Crystal; Space group; System; Functional; Remark; Result
wurtzite AlN containing 33.3 at.% scandium relative to total cations; -; (0001) film with εxx = εyy = -3% in the film plane, one Al32Sc16N48 SQS supercell, all dipoles reversed together via the layered hexagonal structure; r2SCAN meta-GGA; "the same calculation in r2SCAN+rVV10 missed its lab check; real films switch at far lower fields"; "intrinsic Ec from the steepest slope of the path (forward) 36.5 MV/cm; intrinsic coercive field for backward switching, from the steepest slope of the energy path 36.5 MV/cm"
a-InGaZnO4 at a low density of 5.53 g/cm³; -; "O atom (neighbours Ga at 1.87 Å (which has 4 O), Zn at 1.89 Å (4 O), In at 2.06 Å (5 O); 3.23 Å from the defect) at an O vacancy (charge 0; the missing O was bonded to 1 Ga and 3 Zn; nearest metals Zn at 1.7 Å, Ga at 1.8 Å, Zn at 2.2 Å, Zn at 3.3 Å and Zn at 3.5 Å)"; LAK ΔSCF on r2SCAN geometries; "not checked against measurements; a learned potential made the glass"; ΔEB(O 1s) with respect to the pristine-film O average -0.74 eV
gas-phase reaction MgCl(SH) → MgCl + SH; -; -; CCSD(T)//PBE0-D3(BJ); not checked against measurements; bond dissociation enthalpy at 298 K 343.0 kJ mol⁻¹
clean Mo(110); -; ordered monolayer of the amine C12H27N (R-NH2 → RNH2*, R = dodecyl), 4.77 molecules/nm², 1 per cell; optB88-vdW on rev-vdW-DF2 geometries; not checked against measurements; reaction energy per molecule relative to the uncoated surface and gas-phase molecules (negative = favorable) -2.35 eV
homogeneous gas-phase silylation step Co(CH2CHCH2)(CO)3 + SiH2Cl2 → Co(SiHCl2)(CO)3 + CH3CHCH2; -; -; r2SCAN-D4//ωB97X-D3(BJ); "not checked against measurements; part of the path wasn't followed, so the barrier may be higher"; 298 K activation enthalpy for the singlet channel measured from the separated-reactant asymptote 74.0 kJ mol⁻¹
a-Al2O3 with a surface OH coverage of 7.2 per nm²; -; "MoO2Cl2 adsorbed on a full inhibitor layer of (dimethylamino)trimethylsilane (bound by SiMe3(NMe2) + H* → SiC3H9* + C2H7N; 2.7 per nm²), less one molecule per cell,, 1.11 nm² slab cell, gas phase at 10 Pa"; transition-state theory on r2SCAN+rVV10; "not checked against measurements; one patch of a glass that a learned potential made; the slab has a lower form; with estimated vibrations"; log10 θ_mol,eq (fractional, non-reactive) at 400 °C -2.4
clean TiN(100); -; "surface Ti atom (bonded to 5 N, and to F of the adsorbate; 0.1 Å below the adsorbate-free surface's top heavy atom; one of 2 alike) beside intact adsorbed CF3COOH, adsorbed at a surface density of 0.86 × 10¹⁴ per cm²"; PBEsol ΔSCF on r2SCAN+rVV10 geometries; "its lab check passed, but had no case like this; at best metastable, as a reacted form is lower"; XPS chemical shift of Ti 2p3/2 from the substrate component -0.03 eV
amorphous Si3N4 with 4.3 F and 4.3 NH per nm²; -; tricarbonyl(trimethylenemethane)ruthenium adsorbed, 1.16 nm² cell; transition-state theory on optB88-vdW//r2SCAN+rVV10; "not checked against measurements; one patch of a glass that a learned potential made; the slab has a lower form"; "Arrhenius E_des for intact molecular desorption at 250 °C 0.70 eV; log10 of the molecular desorption rate constant in s⁻¹ at 150 °C 8.7; log10 of the molecular desorption rate constant in s⁻¹ at 250 °C 10.3; log10 of the molecular desorption rate constant in s⁻¹ at 350 °C 11.4; log10 of the molecular desorption rate constant in s⁻¹ at 450 °C 12.1"
Co3(CO)9Se (solid); -; molecular crystal, SG P-1, 2 f.u./primitive cell; rev-vdW-DF2; -; density ρ 2.393 g/cc
the gas-phase dissociative electron attachment e⁻ + WH2Cl4 → WH2Cl3 + Cl⁻; -; -; B2GP-PLYP-D3(BJ)//ωB97X-D3(BJ); "not checked against measurements; a structure keeps a stray imaginary mode"; reaction threshold energy from thermochemistry at 0 K -0.70 eV
a stack of orthorhombic Hf0.5Zr0.5O2 between TiN(111) electrodes with 5.6 more O per nm²; -; interface 1; DFT (PBEsol); "one small model of the interface; the same calculation in HSE06 failed its lab check on electron barriers"; ΦB,p at the metal/oxide interface 3.78 eV
the reaction H2O* + F* → HF* + OH* on Ir(111); -; -; optB88-vdW//rev-vdW-DF2; not checked against measurements; reaction energy E_rxn, non-interacting separate adsorbates 0.34 eV
cubic boron nitride; -; germanium atom occupying a boron lattice site (Ge_B), 1×10²⁰ cm⁻³ of defects in the +1 charge state, neglecting phonon-carrier scattering; PBEsol (partly with r2SCAN force constants) + T-matrix and Boltzmann transport; "the same calculation in r2SCAN missed its lab check on dopants that give free carriers; from a small supercell, whose images affect the defect strongly"; "mean inverse phonon lifetime at 3 THz from the defect mass difference alone 0.73 ns⁻¹; mean inverse phonon lifetime at 4 THz from the defect mass difference alone 3.0 ns⁻¹; mean inverse phonon lifetime at 6 THz from the defect mass difference alone 39 ns⁻¹; mean inverse phonon lifetime at 8 THz from the defect mass difference alone 460 ns⁻¹; mean inverse phonon lifetime at 12 THz from the defect mass difference alone 98 ns⁻¹; mean inverse phonon lifetime at 16 THz from the defect mass difference alone 66 ns⁻¹"
baddeleyite-type hafnium oxide; -; rhodium atom occupying a hafnium lattice site (Rh_Hf), total spin moment of 3 μB in the +2 charge state and 2 μB in the +1 charge state; HSE06 hybrid DFT; "the same atoms are lower as another defect; the spin is unsure; such energies were too low in their lab check"; Eem for electron capture at q = +2 (vertical, if radiative) 4.23 eV
single Re atom on freestanding monolayer h-BN with a tetravacancy (one B and its three nearest neighbours missing); -; at its final position after adsorption; r2SCAN+rVV10; this method missed its lab check; vertical distance from the sheet midplane 0.26 Å
activated complex in the gas-phase protolytic reaction between GeH4 and N2H4 that yields GeH3NHNH2 and H2; -; via the spin-singlet route; ωB97X-D3(BJ); -; "forming H–H bond length 1.19 Å; Mayer BO (H-H, forming) 0.47"
second transition state for H3PO4-assisted hydrolysis of the Si–O bond in the SiO2 cluster model SiF3-OSi(OH)3 in aqueous solution; -; "3 further explicit waters, etchant at 1 mol/L, associative path; at this point: Si-O forms"; B3LYP-D4/C-PCM; -; "Si–O distance to the leaving group 1.658 Å; imaginary-mode frequency νi (magnitude) 70 cm⁻¹; incipient Si–O bond length 2.945 Å; bond angle between the attacking and departing groups 78 °"
antipolar Pbca-ZrO2 with 12.5% of the host cations replaced by neodymium and 3.12% of the oxygen sites left vacant to compensate; -; σ = 0, single SQS configuration, Zr28Nd4O62; DFT (PBEsol); "not checked against measurements; the polar phase is strongly distorted"; relative energy (polar Pca2_1 phase = 0) 6.6 meV per formula unit
brookite TiO2 with 1 Al for Ti and 1 Sb for Ti in 16 formula units; -; most favorable arrangement found, no external stress; r2SCAN+rVV10; "this method missed its lab check; these methods wrongly put other TiO2 phases below rutile; the brookite cell's phonons weren't tested"; E − E_rutile 10.0 meV per formula unit
wurtzite gallium nitride; -; phosphorus–hydrogen defect pair (P_N–H_i), charge state +1, Cs symmetry; HSE06 at r2SCAN's lattice; the structure may be metastable in r2SCAN; length of the defect's H-N bond 1.018 Å
OH-terminated amorphous SiO2 (4.1 OH/nm²); -; reaction O-H* + SiMe2(NMe2)2 → O-SiMe(NMe2)2* + CH4 (first ligand exchange), in-plane supercell area 1.45 nm²; HSE06-D3(BJ)//r2SCAN+rVV10; "not checked against measurements; one patch of a glass that a learned potential made"; "pre-reaction adsorption energy, negative when bound -1.24 eV; E(separated products) − E(separated reactants) -2.18 eV"
zincblende gallium phosphide; F-43m, No. 216; tungsten atom occupying a gallium lattice site (W_Ga), total spin moment of 2 μB in the +1 charge state and 1 μB in the 0 charge state; r2SCAN meta-GGA; such barriers missed their lab check, and real ones can be far lower; "classical hole capture barrier at charge 0 from the configuration coordinate diagram 1.83 eV; Marcus barrier for hole capture in charge state 0 1.67 eV"
clean W(110); -; ordered monolayer of the carboxylic acid C13H26O2 (R-COOH → RCOO* + ½ H2, R = dodecyl), 4.72 molecules/nm², 1 per cell; optB88-vdW on rev-vdW-DF2 geometries; "not checked against measurements; noisy by about 0.05 eV"; work function of the bare surface 5.07 eV
elementary step CH3C(CH)OH* + * → CH3C(CH)O* + H* on Cu(111); -; -; rev-vdW-DF2; not checked against measurements; reaction energy E_rxn, non-interacting separate adsorbates -0.12 eV